Crystal  Method  Remark  CBO (CuBr − GaP) [eV]
F-43m CuBr(100) on F-43m GaP(100), fit 2  r2SCAN+rVV10  not checked against measurements  0.13